- monoclinic hafnium niobium nickel germanide (HfNbNiGe₂) [C2/m]: r²SCAN field gradient Vzz (Hf) -9.29 ×10²¹ V/m², field gradient's asymmetry (Hf) 0.12, quadrupole coupling size (Hf) 757 MHz, highest NQR line (Hf) 162 MHz, field gradient Vzz (Nb) -4.73 ×10²¹ V/m², field gradient's asymmetry (Nb) 0.68
- orthorhombic intermetallic Mg₅Au₂In₂ [Cmce]: r²SCAN width of hyperbolic range 0.00 eV, mean interband ε2 from 800 to 2500 nm 59
- TbInO3 [P63cm]: HSE06 (remark: 4f levels left out) calculated band gap 3.5 eV
- rhombohedral Bi1 C2 Li1 O6 [R3̄]: r²SCAN energy of formation -1.6 eV per atom
- LiAg2NpCl8 [P2/m]: r2SCAN+rVV10 sizes of spin moments (with spin-orbit coupling, Ag) 0.21 μB, sizes of spin moments (with spin-orbit coupling, Np) 2.67 μB, net spin moment (with spin-orbit coupling) 1.87 μB per formula unit
- tetragonal intermetallic Y₃Rh₂Sn [P4/mmm]: r²SCAN absorption of a small sphere in water (400 to 700 nm) 17 μm²/μm³, absorption of a small sphere in water (700 to 1350 nm) 6.3 μm²/μm³
- trigonal C1 In1 N1 Ti3 [P3̄m1]: r²SCAN colour CIELAB (L*) 77, colour CIELAB (a*) 1, colour CIELAB (b*) 1, colour CIELAB (C*) 1
- tetragonal samarium nickel silicide (SmNi₂Si₂) [I4/mmm]: r²SCAN electrons per atom (filled shells, Sm 5d) 2.4, band centre from the Fermi level (filled shells, Sm 5d) -2.82 eV, electrons per atom (filled shells, Ni 3d) 8.9, band centre from the Fermi level (filled shells, Ni 3d) -2.27 eV, electrons per atom (filled shells, Si 3p) 3.0, band centre from the Fermi level (filled shells, Si 3p) -3.48 eV
- orthorhombic intermetallic NbRu₄Al₃ [Pmmm]: r²SCAN elastic constant (C11) 402 GPa, elastic constant (C12) 143 GPa, elastic constant (C13) 143 GPa, elastic constant (C22) 371 GPa, elastic constant (C23) 168 GPa, elastic constant (C33) 377 GPa
- monoclinic Cs1 Ge1 Rb1 S2 Se1 [C2/m]: r2SCAN+rVV10 energy of formation -1.1 eV per atom
- rhombohedral lithium gold iodide (Li₄AuI₅) [R3m]: r2SCAN + spin-orbit coupling valence spin splitting 0.00 meV, conduction spin splitting 4 meV, conduction spin splitting coefficient α 0.30 eV Å
- monoclinic C₂₀H₂₂N₂O₁₀S₂Zn [C2/m]: r2SCAN+rVV10 shifted to the HSE06 gap refractive index at 589 nm (along b) 1.56, refractive index at 589 nm (nearly perpendicular to the bc plane) 1.92, refractive index at 589 nm (at 6° from c) 2.01
- triclinic Ba3 O9 Sb2 Sr1 [P1̄]: r2SCAN shifted to the HSE06 gap refractive index at long wavelengths 1.86, electronic permittivity 3.44, refractive index at 589 nm 1.88, birefringence at long wavelengths 0.013, birefringence at 589 nm 0.014, Abbe number 45
- rhombohedral rubidium samarium telluride (RbSmTe₂) [R3̄m]: r2SCAN+rVV10 electrons per atom (filled shells, Rb 4p) 6.0, band centre from the valence band top (filled shells, Rb 4p) -11.08 eV, electrons per atom (filled shells, Sm 5d) 1.8, electrons per atom (filled shells, Te 5s) 1.7, band centre from the valence band top (filled shells, Te 5s) -9.95 eV, electrons per atom (filled shells, Te 5p) 4.8
- orthorhombic rubidium silver zinc fluoride (RbAg₂ZnF₅) [Immm]: r2SCAN shifted to the HSE06 gap onset of direct absorption at 1 per μm 4.39 eV, calculated onset above band gap 0.92 eV, onset of direct absorption at 10 per μm 6.45 eV, direct absorption at 589 nm 0.00 per μm, efficiency of an ideal solar cell 0.5 μm thick by direct absorption 0.0 %
- hexagonal intermetallic Zr₂Ta₃Rh [P6₃/mmc]: r²SCAN colour CIELAB (L*) 82, colour CIELAB (a*) 0.00, colour CIELAB (b*) 8, colour CIELAB (C*) 8